{"compound": "monoclinic HfO2", "space_group": "P21/c, no. 14", "system": "Li-Ba pair (Li_i–Ba_Hf), charge 0, spin 1/2, about C1 symmetry, nucleus: O with 1 Li at 1.96 Å, 2 Hf at 2.00 to 2.09 Å, 1 O at 2.06 Å and 1 Ba at 2.51 Å, 2.06 Å from the atom with the most spin", "method": "DFT-HSE06", "remark": "this charge is never the stable one", "isotropic ¹⁷O hyperfine coupling a [MHz]": -69.7, "axial ¹⁷O hyperfine coupling b (A∥ = a + 2b) [MHz]": -61.1, "quadrupole coupling eQVzz/h of ¹⁷O [MHz]": -4.78, "field-gradient asymmetry η": 0.35, "net spin on the atom (in its Voronoi cell) [electrons]": 0.358, "net s spin on the atom (in its PAW sphere) [electrons]": 0.011}
{"compound": "beta-Ga2O3", "system": "In-Fe pair (In_Ga–Fe_Ga), charge 0, spin 5/2, on the Ga site with 6 O at a mean 2.00 Å and the Ga site with 6 O at a mean 2.00 Å, about C1 symmetry, nucleus: O with 3 Ga at 1.86 to 2.07 Å and 1 Fe at 2.10 Å, 2.1 Å from the atom with the most spin", "method": "PBEsol on HSE06 geometries", "isotropic ¹⁷O hyperfine coupling a [MHz]": -9.83, "axial ¹⁷O hyperfine coupling b (A∥ = a + 2b) [MHz]": -2.59, "quadrupole coupling eQVzz/h of ¹⁷O [MHz]": -2.64, "net spin on the atom (in its Voronoi cell) [electrons]": 0.089}
{"compound": "α-Al2O3", "system": "Ge-F pair (Ge_Al–F_O), charge +1, spin 1/2, about C1 symmetry, nucleus: O with 3 Al at 1.86 to 1.96 Å and 1 Ge at 1.91 Å, 1.91 Å from the atom with the most spin", "method": "PBEsol on HSE06 geometries", "remark": "this charge is never the stable one", "isotropic ¹⁷O hyperfine coupling a [MHz]": -97.2, "axial ¹⁷O hyperfine coupling b (A∥ = a + 2b) [MHz]": -19.2, "net spin on the atom (in its Voronoi cell) [electrons]": 0.118}
{"compound": "m-ZrO2", "system": "Ge-C pair (Ge_Zr–C_O), charge +1, spin 1/2, on the O site with 4 Zr at a mean 2.21 Å, about C1 symmetry, nucleus: O with 3 Zr at 2.01 to 2.16 Å, 3.11 Å from the atom with the most spin", "method": "r2SCAN on HSE06 geometries", "remark": "this charge is never the stable one; in a test radical the isotropic part was over 25% off the all-electron value", "isotropic ¹⁷O hyperfine coupling a [MHz]": -4.65, "axial ¹⁷O hyperfine coupling b (A∥ = a + 2b) [MHz]": -2.49}
{"compound": "HfZrO4", "space_group": "Pc, no. 7", "system": "Ta-N pair (Ta_Hf–N_O), polar orthorhombic phase, Hf and Zr in alternate (001) planes, charge +1, spin 1/2, on the O site with 2 Hf and 1 Zr at a mean 2.11 Å, about C1 symmetry, nucleus: O with 2 Hf at 2.03 to 2.16 Å and 1 Zr at 2.15 Å, 2.68 Å from the atom with the most spin", "method": "r2SCAN on HSE06 geometries", "remark": "this charge is never the stable one; in a test radical the isotropic part was over 25% off the all-electron value", "isotropic ¹⁷O hyperfine coupling a [MHz]": -14.2, "axial ¹⁷O hyperfine coupling b (A∥ = a + 2b) [MHz]": -7.31}
{"compound": "cubic Y2O3", "space_group": "Ia-3", "system": "Bi on Y's site, charge -1, spin 1/2, on the Y site with 6 O at a mean 2.28 Å, about C3 symmetry, nucleus: O with 4 Y at 2.25 to 2.32 Å, 5.69 Å from the atom with the most spin, mean of 3 alike", "method": "r2SCAN on HSE06 geometries", "remark": "this charge is never the stable one; in a test radical the isotropic part was over 25% off the all-electron value", "isotropic ¹⁷O hyperfine coupling a [MHz]": -1.45, "axial ¹⁷O hyperfine coupling b (A∥ = a + 2b) [MHz]": -0.33}
{"compound": "h-BN", "space_group": "P63/mmc, no. 194", "system": "vacancy-O pair (Va_B–O_N), at the measured lattice, charge -1, spin 1/2, about C2v symmetry, nucleus: O with 2 B at 1.36 to 1.37 Å, part of the defect, 2.71 Å from the atom with the most spin", "method": "DD-PBE0 on HSE06 geometries", "isotropic ¹⁷O hyperfine coupling a [MHz]": 6.95, "axial ¹⁷O hyperfine coupling b (A∥ = a + 2b) [MHz]": 0.26, "quadrupole coupling eQVzz/h of ¹⁷O [MHz]": 5.91, "net spin on the atom (in its Voronoi cell) [electrons]": 0.000}
{"compound": "hexagonal La2O3", "system": "Sr-Al pair (Sr_La–Al_La), charge 0, spin 1/2, about C1 symmetry, nucleus: O with 1 Al at 1.79 Å and 3 La at 2.49 to 3.24 Å, 2.74 Å from the atom with the most spin", "method": "PBEsol on HSE06 geometries", "remark": "a lower, rearranged state exists", "isotropic ¹⁷O hyperfine coupling a [MHz]": -13.5, "axial ¹⁷O hyperfine coupling b (A∥ = a + 2b) [MHz]": -27.1, "quadrupole coupling eQVzz/h of ¹⁷O [MHz]": 2.59, "net spin on the atom (in its Voronoi cell) [electrons]": 0.181}
{"compound": "bixbyite In2O3", "space_group": "Ia-3", "system": "N on O's site next to Zn on In's site, charge +2, spin 1, on the In site with 6 O at a mean 2.19 Å, about C1 symmetry, nucleus: O with 1 N at 1.26 Å, 1.26 Å from the atom with the most spin", "method": "DD-PBE0 on HSE06 geometries", "isotropic ¹⁷O hyperfine coupling a [MHz]": -25.8, "axial ¹⁷O hyperfine coupling b (A∥ = a + 2b) [MHz]": 26.2, "quadrupole coupling eQVzz/h of ¹⁷O [MHz]": -7.43, "net spin on the atom (in its Voronoi cell) [electrons]": 0.575}
{"compound": "zircon-type HfSiO4", "system": "Si-B pair (Si_Hf–B_Si), charge -2, spin 1/2, about Cs symmetry, nucleus: O with 1 B at 1.54 Å, 1 Si at 1.75 Å and 1 Hf at 2.20 Å, 1.75 Å from the atom with the most spin, mean of 2 alike", "method": "DFT-HSE06", "isotropic ¹⁷O hyperfine coupling a [MHz]": -15.5, "axial ¹⁷O hyperfine coupling b (A∥ = a + 2b) [MHz]": -5.78, "quadrupole coupling eQVzz/h of ¹⁷O [MHz]": 4.81, "field-gradient asymmetry η": 0.59, "net spin on the atom (in its Voronoi cell) [electrons]": 0.030, "net s spin on the atom (in its PAW sphere) [electrons]": 0.002}
{"compound": "α-quartz SiO2", "system": "F-Zr pair (F_i–Zr_Si), charge 0, spin 1/2, about C1 symmetry, nucleus: O with 2 Si at 1.61 Å, 2.42 Å from the atom with the most spin", "method": "r2SCAN on HSE06 geometries", "remark": "in a test radical the isotropic part was over 25% off the all-electron value", "isotropic ¹⁷O hyperfine coupling a [MHz]": -9.27, "axial ¹⁷O hyperfine coupling b (A∥ = a + 2b) [MHz]": -10.8}
{"compound": "Si2N2O", "space_group": "Cmc21", "system": "Ni on Si's site, charge 0, spin 2, about C1 symmetry, nucleus: O with 2 Si at 1.61 to 1.63 Å, 3.77 Å from the atom with the most spin", "method": "PBEsol on HSE06 geometries", "isotropic ¹⁷O hyperfine coupling a [MHz]": -2.23, "axial ¹⁷O hyperfine coupling b (A∥ = a + 2b) [MHz]": -0.92, "quadrupole coupling eQVzz/h of ¹⁷O [MHz]": -4.82, "net spin on the atom (in its Voronoi cell) [electrons]": 0.022}
{"compound": "wurtzite ZnO", "system": "Ga-Ag pair (Ga_Zn–Ag_Zn), charge +1, spin 1/2, about C1 symmetry, nucleus: O with 3 Zn at 1.93 to 1.99 Å and 1 Ag at 2.08 Å, 2.08 Å from the atom with the most spin", "method": "r2SCAN on HSE06 geometries", "remark": "in a test radical the isotropic part was over 25% off the all-electron value", "isotropic ¹⁷O hyperfine coupling a [MHz]": -25.4, "axial ¹⁷O hyperfine coupling b (A∥ = a + 2b) [MHz]": -23.5}
{"compound": "rock salt MgO", "system": "Sc-F pair (Sc_Mg–F_O), charge +1, spin 1/2, about C2v symmetry, nucleus: O with 6 Mg at 2.09 to 2.10 Å, 4.7 Å from the atom with the most spin, mean of 2 alike", "method": "r2SCAN on HSE06 geometries", "remark": "in a test radical the isotropic part was over 25% off the all-electron value", "isotropic ¹⁷O hyperfine coupling a [MHz]": -1.91, "axial ¹⁷O hyperfine coupling b (A∥ = a + 2b) [MHz]": -0.20}